First-principles data

HSE06 (partly with r2SCAN force constants) + T-matrix and Boltzmann transport predicts that F on the As site (F_{As}) in zinc-blende indium arsenide (1×10²⁰ cm⁻³ neutral defects, fluorine relaxed off-site into a vacancy–interstitial-like configuration) (remark: the same calculation in r2SCAN missed its lab check; rough, as a distortion around the defect is nearly unstable) has a mean phonon relaxation rate due to defect scattering at 0.5 THz of 0.46 ns⁻¹, a mean phonon relaxation rate due to defect scattering at 1 THz of 22 ns⁻¹, a mean phonon relaxation rate due to defect scattering at 1.5 THz of 55 ns⁻¹ and a mean phonon relaxation rate due to defect scattering at 2 THz of 77 ns⁻¹. ωB97M-V/SMD//B3LYP-D4 gives the third transition state in the aqueous cleavage of the Si-O bond of Si(OH)2F-OSi(OH)3 (a cluster model of SiO2) by two HF (3 further explicit waters, etchant at 1 mol/L, its parts already together, associative path; at this point: Si-O breaks) a Wiberg bond order between the central Si and the leaving O of 0.21, a q_IAO(central Si) of 2.02 e and an IAO partial charge of the leaving oxygen atom of -0.89 e. dielectric-dependent range-separated hybrid r2SCAN predicts that C-for-S substitution in suspended single-layer penta-PdS2 (remark: such values missed their lab check) has a transition level ε(0/1-) measured from the VBM of 2.62 eV, a transition level ε(0/1-) measured down from the CBM of 0.14 eV and an ε(0/-1) vs. vacuum of -3.91 eV. PBEsol ΔSCF on HSE06 geometries predicts that an O atom (bonded to 2 Si at 1.60 to 1.64 Å with an angle of 152°; 3.3 Å from the defect's centre; 1.0 Å into the amorphous SiO2 from the Si/SiO2 interface at the channel's upper face) at a Si dangling bond (backed by three Si) (charge 0; spin moment 1 μB; 0.7 Å into the Si from the Si/SiO2 interface at the channel's upper face) in a stack of Si(001) channel with Al-doped HfO2/SiO2 as gate dielectric (remark: atoms' shifts narrowly missed their lab check; one small model of the interface; the mean of any spin-split line) has an O 1s binding energy shift with respect to the same atom without the defect of -0.05 eV. dielectric-dependent range-separated hybrid r2SCAN predicts that an adatom of H on the S face on free-standing monolayer MoSSe (Janus 2H) has a ground-state charge for electron chemical potential at midgap of 1 e, a largest stable q (signed) of 1 e and a lowest thermodynamically stable charge state of -1 e. PBEsol + Boltzmann transport with a constant mean free path predicts that LuCu5 [F-43m] (r2SCAN structure) (remark: not checked against measurements) has a transverse orbital magnetoresistance ratio averaged over three axes for field times mean free path of 100 T nm of 4.4 %, a transverse orbital magnetoresistance ratio averaged over three axes for field times mean free path of 1000 T nm of 79 %, an orbital Δρ/ρ (B ∥ I, three-axis average, Bℓ = 100 T nm) of 2.4 % and an orbital Δρ/ρ (B ∥ I, three-axis average, Bℓ = 1000 T nm) of 36 %. r2SCAN-D4//ωB97X-D3(BJ) gives the reactant complex of the gas-phase reaction Si(CH3)3(OCH3) + Si(OH)2(OSiH3)2 → Si(CH3)3(OSi(OH)(OSiH3)2) + CH3OH (singlet; second reactant: a molecular model of a geminal silanol; surface modeled: silica) (remark: not checked against measurements) an enthalpy minus the summed enthalpies of the isolated reactants, all at 298 K of -42.8 kJ/mol. B2GP-PLYP-D3(BJ)//ωB97X-D3(BJ) gives the gas-phase dissociative electron attachment e⁻ + GaH2(NHtBu) → GaH2⁻ + NHtBu (remark: not checked against measurements) a minimum energy thermochemically required for the reaction at 0 K of 2.72 eV.